Computed values

We ran r²SCAN on Pt14CuGe [P-1] and found that its mass density is 19.78 g/cm³, its energy relative to competing phases is 33 meV atom⁻¹, its cohesive energy (E_coh) is 5.54 eV/atom and its DOS at the Fermi level is 1.30 per eV per atom.

We ran GGA-PBEsol on ordered Sr0.25Ca0.75 [Pm-3m] and found that its heat of formation is 0.0 eV/atom.

When BaAg2GeS4 [P3_121] is calculated with r2SCAN+rVV10, the bulk modulus K is 50 GPa.

When In2Ga7AlAs10 [P1] is calculated with r2SCAN+rVV10, the volume per atom is 24 A^3/atom.